DFT (LDA) gives Pd2AuSe3 (P-3m1) a DOS within ~0.4 eV of EF of 0.375 states/eV per atom.
DFT-r2SCAN predicts that Au substituting for Ni (Au_Ni) (site 7 of 9) in Mn2Fe2Co3Ni9 (Pmm2) (dopant: Au, 5.56%) has a DOS within ~0.4 eV of EF of 0.538 states/eV per atom, a spin polarisation near the Fermi level of -45.87 %, a total magnetic moment per cell of 49.05 μB and a maximum site-projected spin moment of 3.644 μB.
MS-PBEl gives W4Ta7Mo5 (P-43m) a DOS within ~0.4 eV of EF of 0.615 states/eV per atom and a mixing enthalpy with respect to Fm-3m WMo3 and Fm-3m WTa3 of -120.6 meV/atom.
r²SCAN+D3(BJ) gives ordered NiS0.5Se1.5 (C2/m) a DOS within ~0.4 eV of EF of 0.435 states/eV per atom.
DFT-PBEsol gives Zr3PdNi3As4 (Pm) a DOS within ~0.4 eV of EF of 0.391 states/eV per atom.
TM predicts that BaSrPbGe (C2) has a DOS within ~0.4 eV of EF of 0.466 states/eV per atom.
HSE03 gives TaWSe3Te (P3m1) a DOS within ~0.4 eV of EF of 0.353 states/eV per atom.
DFT-HSE06 gives Hf4Ta4Ga3Si (P2) a DOS within ~0.4 eV of EF of 0.349 states/eV per atom and a mixing enthalpy with respect to Ima2 HfTaGa and Ima2 HfTaSi of -5.306 meV/atom.
vdW-DF2 predicts that Hf substituting for vanadium (Hf_V) (next to 4 Ti and 4 V) in TiV2Ir (F-43m) (substitution level 1/16) has a DOS within ~0.4 eV of EF of 0.876 states/eV per atom.
DFT-HSE06 predicts that ordered Mg0.5Zn1.5La (P4/mmm) (remark: doubtful: it relaxed to a cell whose proportions differ from the given one's by over 8%) has a DOS within ~0.4 eV of EF of 0.538 states/eV per atom.
r²SCAN+SOC predicts that HfZr9Ga6O2 (Amm2) (near pair) has a DOS within ~0.4 eV of EF of 0.540 states/eV per atom.
DFT-HSE06 predicts that WPd12Sn3 (P4/mmm) has a DOS within ~0.4 eV of EF of 0.383 states/eV per atom.